Simulation summary

Zr3PdCu2Al3 (#189) was studied in DFT-PBEsol, where its resistivity ρ at 300 K equals 52 uOhm cm.
HRhTe2 (#31) was studied in rVV10 (remark: without LO-TO splitting), where its highest Γ-point phonon frequency equals 1876 cm-1.